formula, case, functional, remark, result
clean (110) surface of tungsten, "reaction [C4H9S]* + HfCl4 → Cl* + [C4H9S]HfCl3* at a full inhibitor layer of butanethiol (bound by BuSH → C4H9S* + ½ H2; 6.1 per nm²), less one molecule per cell,, supercell area of 1.48 nm²", rev-vdW-DF2//r2SCAN+rVV10, not checked against measurements; the reference layer relaxed to a lower form, reaction energy (from the separated reactants to the adsorbed products) -0.90 eV; reaction energy (from the separated reactants to the separated products) 1.56 eV
"HfO2(-111) (monoclinic, hydroxylated, terminal OH 2.3/nm², bridging OH 2.3/nm²)", "reaction RuCp2 → Ru(C5H5)* + C5H5* (RuCp2 = bis(cyclopentadienyl)ruthenium), 1.31 nm² supercell, gas pressure 10 Pa", transition-state theory on HSE06-D3(BJ)//r2SCAN+rVV10, "r2SCAN+rVV10 missed its lab check on sticking probabilities; the adsorbed and transition states count from slightly different forms of the surface; the product can fall back, so it assumes a further step that takes 1 s; with estimated vibrations", "log10 of the net rate per site in s⁻¹, ignoring competing reactions (150 °C) -20.0; log10 of the net rate per site in s⁻¹, ignoring competing reactions (250 °C) -18.6; log10 of the net rate per site in s⁻¹, ignoring competing reactions (350 °C) -17.7; log10 of the net rate per site in s⁻¹, ignoring competing reactions (450 °C) -17.0"
amorphous Si3N4 with 4.3 NH2 and 4.3 NH per nm², "reaction N-H* + Ir(acac)3 → N-Ir(acac)2* + Hacac (Ir(acac)3 = tris(acetylacetonato)iridium), 2.33 nm² cell, gas at 10 Pa", transition-state theory on r2SCAN+rVV10, this method missed its lab check on sticking probabilities; its edge-sharing tetrahedra may be unusually reactive; one patch of a glass that a learned potential made; the slab has a lower form, Arrhenius activation energy of the reaction from the adsorbed state (250 °C) 1.75 eV; log10 of the prefactor of the reaction from the adsorbed state in s⁻¹ (250 °C) 12.1; log10 of the rate constant of the reaction from the adsorbed state in s⁻¹ (250 °C) -4.7; log10 of the reverse rate constant in s⁻¹ (250 °C) 4.7; log10 of the reaction probability per collision (250 °C) -14.7
amorphous SiO2 surface bearing 4.1 OH groups per nm², "MoO2Cl2 adsorbed on a full inhibitor layer of (dimethylamino)dimethyl(octyl)silane (bound by SiMe2(nOct)(NMe2) + H* → SiC10H23* + C2H7N; 2.8 per nm²), supercell area of 1.45 nm²", transition-state theory on rev-vdW-DF2//r2SCAN+rVV10, not checked against measurements; one patch of a glass that a learned potential made; the slab has a lower form; with estimated vibrations, log10 of the rate constant of molecular desorption in s⁻¹ (250 °C) 12.2
"hydroxylated monoclinic ZrO2(-111), with 4.5 bridging OH per nm², carrying the product of Ru(C6H6)(chd) → Ru(C6H6)* + chd", "H2 adsorbed, supercell area of 1.33 nm²", rev-vdW-DF2//r2SCAN+rVV10, not checked against measurements, molecular adsorption energy (negative if bound) -0.14 eV
clean (0001) surface of ruthenium, "reaction C7H18NSi* + H2O → SiMe3(NEt2) + OH* at a full inhibitor layer of (diethylamino)trimethylsilane (bound by SiMe3(NEt2) → SiC7H18N* + ½ H2; 1.9 per nm²), 1.57 nm² supercell, gas pressure 10 Pa", transition-state theory on rev-vdW-DF2//r2SCAN+rVV10, r2SCAN+rVV10 missed its lab check on layers' densities and losses, log10 of the reverse rate constant in s⁻¹ (250 °C) 1.2; log10 of the reaction probability per collision (250 °C) -9.7
clean (110) surface of molybdenum, "reaction MoO2Br2 → MoOBr2* + O* at a full inhibitor layer of butanethiol (bound by BuSH → C4H9S* + ½ H2; 5.9 per nm²), 1.54 nm² supercell, gas pressure 10 Pa", transition-state theory on rev-vdW-DF2//r2SCAN+rVV10, "not checked against measurements; from a constrained structure, not a true saddle; the adsorbed precursor is ionized, so this holds only at about one per cell; the inhibitors move aside, over an unknown barrier; the top may be a constrained point on the way into the layer; with estimated vibrations", "log10 of the net rate per site in s⁻¹, ignoring competing reactions (250 °C) -19.3; log10 of the net rate per site in s⁻¹, ignoring competing reactions (400 °C) -15.2; log10 of the net rate per site in s⁻¹, ignoring competing reactions (550 °C) -12.5"
NH-covered TiN(111) with one group on every site that the next nitrogen layer would occupy, "reaction N-H* + MoOCl4 → N-MoOCl3* + HCl, supercell area of 0.93 nm²", RPBE//r2SCAN+rVV10, r2SCAN+rVV10 missed its lab check on barriers; its electronic state is in doubt; the path was followed in a higher electronic state; the saddle may be that of another motion, transition-state energy (relative to the separated reactants) 0.61 eV
clean (111) surface of copper, "reaction Hf(OiPr)4 → C12H27HfO4* + H* (by C-H scission; Hf(OiPr)4 = tetraisopropoxohafnium) at a full inhibitor layer of acetic acid (bound by AcOH → C2H3O2* + ½ H2; 6.7 per nm²), 1.48 nm² supercell, gas pressure 10 Pa", transition-state theory on rev-vdW-DF2//r2SCAN+rVV10, "not checked against measurements; the inhibitors move aside, over an unknown barrier; with estimated vibrations", Arrhenius activation energy of the reaction from the adsorbed state (250 °C) 2.76 eV; log10 of the rate constant of the reaction from the adsorbed state in s⁻¹ (250 °C) -14.1; log10 of the reaction probability per collision (250 °C) -28.6
GaN(0001) with θ(OH) = 0.75 and θ(H2O) = 0.25 per top-layer Ga atom, "reaction MoF6 → MoF5* + F*, supercell area of 1.05 nm²", optB88-vdW//r2SCAN+rVV10, not checked against measurements; other bonds change too; the polar slab has an unscreened field; the slab has a lower form, "reaction energy (from the separated reactants to the adsorbed products, with the surface annealed) -1.76 eV"
"clean c-TaN(100), distorted", "H2 adsorbed on a full inhibitor layer of acetic acid (bound by AcOH → C2H3O2* + ½ H2; 5.2 per nm²), supercell area of 1.54 nm²", RPBE//r2SCAN+rVV10, r2SCAN+rVV10 missed its lab check on layers' densities and losses; the ideal slab's distortion is peculiar to this cell, molecular adsorption energy (negative if bound) 0.19 eV
amorphous Si3N4 (4.3 NH2 and 4.3 NH per nm²) relative to amorphous SiO2 (4.1 OH per nm²), "initial uptake of bis(acetylacetonato)dicarbonylruthenium with no inhibitor, precursor partial pressure 10 Pa", transition-state theory on HSE06-D3(BJ)//r2SCAN+rVV10 (no better than guessing on published processes), "r2SCAN+rVV10 missed its lab check on sticking probabilities; first steps on ideal surfaces, not a film's selectivity; one patch of a glass that a learned potential made; the limits are for a further step that takes 1 s or no time; the slab has a lower form; this approach missed its lab check on selectivity; uptake on Si3N4 may be too low; uptake on SiO2 is rough", lower limit of log10 of the uptake rate on Si3N4 over that on SiO2 (150 °C) -7.7; upper limit of log10 of the uptake rate on Si3N4 over that on SiO2 (150 °C) -0.8
Si(110) covered by a monolayer of hydrogen (one atom bound to each uppermost Si), "reaction Si-H* + MoCl5 → Si-MoCl4* + HCl, 1.25 nm² supercell, gas pressure 10 Pa", transition-state theory on HSE06-D3(BJ)//r2SCAN+rVV10, r2SCAN+rVV10 missed its lab check on sticking probabilities; a spin crossing wasn't calculated; its electronic state is in doubt, Arrhenius activation energy of the reaction from the adsorbed state (250 °C) 0.64 eV; log10 of the rate constant of the reaction from the adsorbed state in s⁻¹ (250 °C) 8.9; log10 of the reaction probability per collision (250 °C) -4.5
bare C54-TiSi2(001), "reaction C4H9S* → C4H8 + SH* at a full inhibitor layer of butanethiol (bound by BuSH → C4H9S* + H*; 5.1 per nm²), 1.57 nm² cell", transition-state theory on optB88-vdW//r2SCAN+rVV10, r2SCAN+rVV10 missed its lab check on layers' densities and losses; the slab has a lower form; with estimated vibrations, Arrhenius activation energy of the forward reaction (250 °C) 1.53 eV; log10 of the rate constant of the forward reaction in s⁻¹ (250 °C) -1.1; log10 of the reverse rate constant in s⁻¹ (250 °C) 7.3; Arrhenius activation energy of desorption of the gaseous product (250 °C) 0.63 eV; log10 of the rate constant of desorption of the gaseous product in s⁻¹ (250 °C) 10.9
amorphous TiO2 surface bearing 4.1 OH groups per nm², "reaction O-H* + TiCl4 → O-TiCl3* + HCl at a full inhibitor layer of acetylacetone (enol) (bound by Hacac + OH* → C5H7O2* + H2O; 2.0 per nm²), 1.46 nm² supercell, gas pressure 10 Pa", transition-state theory on optB88-vdW//r2SCAN+rVV10, "not checked against measurements; from a constrained structure, not a true saddle; one patch of a glass that a learned potential made; the products lie above the transition state; with estimated vibrations", Arrhenius activation energy of the reaction from the adsorbed state (250 °C) 0.39 eV; log10 of the rate constant of the reaction from the adsorbed state in s⁻¹ (250 °C) 9.3; log10 of the reaction probability per collision (250 °C) 0.0
amorphous Al2O3 surface bearing 7.2 OH groups per nm², "trimethylindium adsorbed on a full inhibitor layer of (dimethylamino)trimethylsilane (bound by SiMe3(NMe2) + H* → SiC3H9* + C2H7N; 2.7 per nm²), supercell area of 1.11 nm²", HSE06-D3(BJ)//r2SCAN+rVV10, not checked against measurements; one patch of a glass that a learned potential made; the slab has a lower form, molecular adsorption energy (negative if bound) -0.77 eV
amorphous MoO3 with 4.1 OH per nm² (a model of molybdenum's native oxide), "reaction Hf(NMe2)4 → Hf(NMe2)3* + NMe2* (Hf(NMe2)4 = tetrakis(dimethylamido)hafnium) at a full inhibitor layer of bis(dimethylamino)dimethylsilane (bound by SiMe2(NMe2)2 + H* → SiC4H12N* + C2H7N; 2.0 per nm²), less one molecule per cell,, 1.46 nm² cell, gas at 10 Pa", transition-state theory on HSE06-D3(BJ)//r2SCAN+rVV10, "not checked against measurements; from a constrained structure, not a true saddle; in the adsorbed product the ligand only bridges to the surface; its electronic state is in doubt; no saddle was found; one patch of a glass that a learned potential made; the product can fall back, so it assumes a further step that takes 1 s; with estimated vibrations", "log10 of the net rate per site in s⁻¹, ignoring competing reactions (150 °C) -7.5; log10 of the net rate per site in s⁻¹, ignoring competing reactions (250 °C) -6.0; log10 of the net rate per site in s⁻¹, ignoring competing reactions (350 °C) -6.5"
"Si0.5Ge0.5(100) with Si-OH and Ge-H on every dimer, zigzagging between the two sides of the row", "reaction Mo(CO)6 → Mo(CO)5* + CO, 1.22 nm² supercell, gas pressure 10 Pa", transition-state theory on ωB97M-V//r2SCAN+rVV10, r2SCAN+rVV10 missed its lab check on sticking probabilities; one random arrangement of the alloy, Arrhenius activation energy of the reaction from the adsorbed state (250 °C) 1.34 eV; log10 of the rate constant of the reaction from the adsorbed state in s⁻¹ (250 °C) -0.2; log10 of the reverse rate constant in s⁻¹ (250 °C) 7.5; log10 of the reaction probability per collision (250 °C) -11.7
bare TiC(100), "reaction RuCp2 → C10H9Ru* + H* (by C-H scission; RuCp2 = bis(cyclopentadienyl)ruthenium), 1.21 nm² cell", RPBE//r2SCAN+rVV10, not checked against measurements, "reaction energy (from the separated reactants to the adsorbed products, with the surface annealed) 0.39 eV"
clean (111) surface of platinum, "reaction C6H9* + H2O → hexyne + OH* at a full inhibitor layer of 3-hexyne (bound by hexyne → C6H9* + ½ H2; 3.0 per nm²), supercell area of 1.67 nm²", r2SCAN+rVV10, -, "H-C distance at the transition state (a bond that the reaction forms) 1.31 Å; O-H distance at the transition state (a bond that the reaction breaks) 1.30 Å; C-Pt distance at the transition state (a bond that the reaction breaks, shortest of 5) 2.00 Å; C-Pt distance at the transition state (a bond that the reaction breaks, longest of 5) 2.35 Å; lower bound on the transition state's imaginary frequency 1275 cm-1; zero-point correction to the transition-state energy (relative to the separated reactants) -0.05 eV"
bare W2N(001) with the tetragonal β-Mo2N structure, "reaction MoCl5 → MoCl3* + Cl* + Cl* (in which further bonds part too), supercell area of 1.46 nm²", r2SCAN+rVV10, this method missed its lab check on barriers; the slab has a lower form, activation barrier (from the adsorbed state) 0.39 eV; transition-state energy (relative to the separated reactants) -7.82 eV
clean (0001) surface of cobalt, "tetrakis(ethylmethylamido)hafnium adsorbed, supercell area of 1.47 nm²", transition-state theory on r2SCAN+rVV10, -, Arrhenius activation energy of molecular desorption (250 °C) 2.52 eV; log10 of the prefactor of molecular desorption in s⁻¹ (250 °C) 23.5; log10 of the rate constant of molecular desorption in s⁻¹ (150 °C) -6.5; log10 of the rate constant of molecular desorption in s⁻¹ (250 °C) -0.8; log10 of the rate constant of molecular desorption in s⁻¹ (350 °C) 3.1; log10 of the rate constant of molecular desorption in s⁻¹ (450 °C) 5.9